Computed values

Compound; Symmetry; Theory; net magnetic moment μ [μB per atom]
Ba8Bi15VO48; #149; r2SCAN; 0.00
NbMoSe4; #59; r²SCAN+rVV10; 0.00